First-principles data

Calculations on Dy<sub>3</sub>Y<sub>2</sub>Pd<sub>2</sub>Pb intermetallic (space group #121) (species: H2) with DFT (r2SCAN) yield a −ΔE<sub>rxn</sub> for H<sub>2</sub> uptake of 2.38 eV per molecule and a relative mass taken up as H<sub>2</sub> in the first step of 0.06 %.

With DFT-PBE, we obtain for Sr<sub>3</sub>Ir<sub>4</sub>Sn<sub>4</sub> intermetallic (space group #217) a computed VBM–CBM gap of 0.00 eV.

Calculations on yttrium tungstate (space group #155) with DFT (r2SCAN) yield an average volume per atom of 21.6 Å³/atom.

Calculations on CdTe (dopant: Li, doping density: 10^17.75/cm³, growth: 1000 °C at anion share 1) with r2SCAN (remark: in holes, at the solubility limit) yield a common logarithm of the doping limit per cubic centimetre of 20.40.

Calculations on a (011) slab of neodymium copper germanide Nd<sub>3</sub>Cu<sub>4</sub>Ge<sub>4</sub> (space group #71) with RPBE yield a DFT-RPBE H<sub>2</sub> dissociation barrier starting from the gas-phase molecule of 0.47 eV, an E<sub>TS</sub> for H<sub>2</sub> dissociation in RPBE of 0.47 eV and a RPBE energy of H<sub>2</sub> fragments coadsorbed on neighboring sites of 0.33 eV.

Calculations on the mercury tin arsenide HgSnAs<sub>2</sub> (space group #122) with r2SCAN+rVV10 yield a net spin moment of 0.00 Bohr magnetons per atom.

With DFT (r2SCAN), we obtain for Tm<sub>2</sub>BC<sub>2</sub> (space group #139) (remark: 4f moments left out) a net spin moment of 0.00 Bohr magnetons per atom.

Calculations on the potassium strontium mercury fluoride K<sub>2</sub>SrHgF<sub>6</sub> (space group #14) with DFT (r2SCAN) yield an average volume per atom of 18.0 Å³/atom.

Calculations on the cesium cerium telluride CsCeTe<sub>4</sub> (space group #125) with r2SCAN+rVV10 yield a maximum atomic magnetic moment μ<sub>max</sub> of 0.98 Bohr magnetons, a J<sub>s</sub> of 0.00 T and an E(lowest non-FM order) − E(FM) of -2 meV per magnetic atom.

Calculations on the barium tin iodide BaSnI<sub>4</sub> (space group #12) with HSE06+D3 yield a computed VBM–CBM gap of 2.65 eV.

With DFT (r2SCAN), we obtain for the cesium calcium chloride Cs<sub>3</sub>CaCl<sub>5</sub> (space group #140) an average volume per atom of 37.5 Å³/atom.

With RPBE harmonic vibrations, we obtain for Pd3Au/Re(0001) at −0.5% strain, 180 °C a stretching frequency ν(M–CO) at the on-top site of 390 cm-1 and a C–O stretching frequency of atop CO of 2052 cm-1.

Calculations on the zirconium gold oxide Zr<sub>6</sub>Au<sub>2</sub>O (space group #225) with DFT (r2SCAN) yield a formation energy of -0.83 eV atom⁻¹.

Calculations on ThURhPt<sub>3</sub> intermetallic (space group #115) with DFT (r2SCAN) yield a mass density of 15.99 g/cc, an energy above the convex hull of competing phases of 12 meV/atom, a cohesive energy of 6.71 eV atom⁻¹ and a DOS(E<sub>F</sub>) of 0.59 per eV per atom.

With DFT (r2SCAN), we obtain for gadolinium oxyhydroxide (space group #11) a formation energy of -2.78 eV atom⁻¹.

Calculations on the scandium aluminum oxide Sc<sub>3</sub>AlO<sub>6</sub> (space group #148) with PBE0 yield a net spin moment of 0.00 Bohr magnetons per atom.

Calculations on Na<sub>2</sub>(BH<sub>4</sub>)Cl (space group #115) with DFT (r2SCAN) yield an average volume per atom of 12.3 Å³/atom.

Calculations on SnOBr<sub>2</sub> (space group #12) with DD-r2SCANH with spin-orbit coupling yield a computed VBM–CBM gap of 2.90 eV.

With r2SCAN+rVV10, against HSE06's band edges, we obtain for a hydrogen interstitial in lead hafnium selenide PbHfSe<sub>3</sub> (space group #62) a donor depth below E<sub>c</sub> of 0.48 eV, a H<sub>i</sub> acceptor level above the VBM of 1.09 eV and a distance of the deepest charge transition level from the closer band edge of 0.48 eV.

Calculations on Y<sub>5</sub>Ni<sub>2</sub>Sn intermetallic (space group #140) with DFT (r2SCAN) yield a net spin moment of 0.04 Bohr magnetons per atom.

With r2SCAN+rVV10, we obtain for LaNCl (space group #12) an average volume per atom of 21.6 Å³/atom.

With r2SCAN+rVV10, we obtain for a (001) slab of tantalum phosphide Ta<sub>9</sub>P (space group #129) a surface energy γ of 0.69 J/m2.

Calculations on hexagonal YGaO3 (space group P63cm) with DFT (r2SCAN) yield a net spin moment of 0.00 Bohr magnetons per atom.

With r2SCAN+rVV10, we obtain for a (114) slab of ZrIn<sub>3</sub> intermetallic (space group #139) a surface energy γ of 1.03 J/m2.